a polar o-phase (Pca21) Hf₀.₅Zr₀.₅O₂ (111) layer between two grounded Pt (111) contacts (6 cation planes thick, ordered alloy, fcc Pt strained to fit the film, abrupt single-domain model, polarization counted from cubic fluorite, with Al in place of all the outermost cations and 1/2 O removed for each outermost cation at its top interface) was studied in PBEsol with a finer k-mesh on r2SCAN+rVV10 geometries (remark: not checked against measurements; an electrode reconstructed; an energy is sensitive to the k-mesh), where its energy asymmetry between the polar states, E(Pup) − E(P_down) equals 0.15 J/m^2.